DFT results

1. TaK2SbO6 (Fm-3m): PBE+U lowest zone-center optical phonon frequency (negative if imaginary) 120.9 cm^-1
2. GeSi2N4 (P21/m), (001) plane strained biaxially by +1.5%: PBEsol (remark: doubtful) strain energy Es 6.181 meV atom⁻¹
3. V3NiLi2O8 (P31c): r2SCAN net magnetization 0.00 μ_B/atom
4. tungsten mononitride (P63/mmc): PBE lattice parameter a 2.855 Å, length of lattice vector c 11.59 Å, density ρ 16.05 g cm⁻³, average nearest-neighbor distance 2.176 Å, shortest W nearest-neighbour distance 2.157 Å, longest W–neighbour distance in the first coordination sphere 2.234 Å [measured: WN (hexagonal, P-6m2): density 15940 kg/m³, or 15.94 g/cm³]
5. potassium cadmium fluoride (P4/mmm), using the KCoF3 cell parameters: r2SCAN (remark: doubtful) calculated energy band gap 3.65 eV
6. FePd (Pm-3m): PW91 (remark: not the ground state; doubtful: it includes the strain energy of another functional's geometry) E_f 0.13 eV per atom
7. LuYCl6, nanosheet, biaxially strained in plane by +3%: PBEsol strain energy Es 7.070 meV atom⁻¹, average in-plane stress (tensile positive) 0.741 N/m
8. calcium metaniobate (P42/mnm): PW91 calculated minimum direct band gap 1.953 eV
9. tetragonal perovskite TaSrNO2: PET-OMat-S (machine-learned potential) cell volume per atom 13.3 Å3/atom
10. Hg2AsI (P3m1): PBE+D3(BJ) (remark: doubtful: it includes the strain energy of another functional's geometry) E_f -0.13 eV per atom
11. ordered SnS0.25Se0.25Te0.5 (Pm), biaxially strained by +1.6% in the (001) plane, cell otherwise fixed: LDA calculated energy band gap 0.17 eV
12. Co4MgO5 (I-4m2): PBEsol cell volume per atom 10.9 Å3/atom
13. ordered AlP0.75As0.25 (R3m): PBE (remark: without LO-TO splitting) highest phonon wavenumber at q = 0 (without LO–TO splitting) 448 cm^-1
14. LuScO3 (R-3c): PBEsol cell volume per atom 12.9 Å3/atom
15. gamma-TiAl (P4/mmm): PBE in-plane ρλ product 8.383 10⁻¹⁶ Ω m², bulk resistivity × MFP, c direction 10.47 10⁻¹⁶ Ω m²
16. Sn2TiS4Se2 (P-3m1), (0001) plane strained biaxially by +1.6%: PET-MAD-S 1.6+D3(BJ) (machine-learned potential) strain energy Es 5.405 meV atom⁻¹, average of the two in-plane principal stresses (tension taken as positive) 2.318 GPa
17. germanium antimonide (Pm-3m): PBEsol calculated energy band gap 0.00 eV
18. L12 Ir3Zr (Pm-3m): revPBE DOS within ~0.2 eV of EF 0.701 states/eV per atom, mean magnitude of the group velocity on the Fermi surface 5.028 10⁵ m/s
19. ordered Cd0.5Zn0.5S0.5Se0.5 (P3m1): PBEsol c33 112.9 GPa, c44 17.83 GPa, ν (Hill average) 0.347, longitudinal wave speed cL in a polycrystal 4.237 km/s, transverse acoustic velocity vT in polycrystalline form 2.052 km/s, ΘD (elastic) 239.4 K
20. NbSiC2 (P63mc): PET-MAD-S 1.6 (machine-learned potential) cell volume per atom 12.3 Å3/atom
21. Al6Cu3IrRu4 (Amm2): PBEsol cell volume per atom 13.0 Å3/atom
22. SnRuBa2O6 (P4/mmm), (001) plane strained biaxially by -1%: PBEsol DOS within ~0.2 eV of EF 0.407 states/eV per atom, strain energy Es 3.106 meV atom⁻¹, average of the two in-plane principal stresses (tension taken as positive) -3.867 GPa
23. NbTiSr2O6 (P4/mmm): PBEsol density ρ 5.501 g cm⁻³, average nearest-neighbor distance 2.124 Å, lattice parameter a 3.963 Å, length of lattice vector c 7.919 Å, mean Ti-site bond distance (CN = 6) 1.977 Å
24. WTiMo2Te8 (P3m1): rev-vdW-DF2 lattice parameter a 3.572 Å, length of lattice vector c 27.97 Å, density ρ 7.761 g cm⁻³, average nearest-neighbor distance 2.745 Å